First-principles data

## Al₄Zr₂C₅ (R3̄m), As on the Al site (AsAl) (site 2 of 2), substitution level 1/12
DFT-PBEsol results
energy of substitution: 1.9 eV

## CuAlSTe (I212121), Cl substituting for S, 1 in 8
DFT-PBEsol results
energy of substitution: 1.4 eV

## Mg₅Ag₄Cu (P4/mmm), Ni on the Ag site (NiAg) (8-fold site), substitution level 1/16
DFT-r2SCAN results
remark: doubtful
energy of substitution: 0.5 eV

## Hf4Co7Ge6 (Im-3m), Sb substituting for Co (6-fold site), 1 in 14
AM05 results
remark: doubtful: it includes the strain energy of another functional's geometry
energy of substitution: 5.0 eV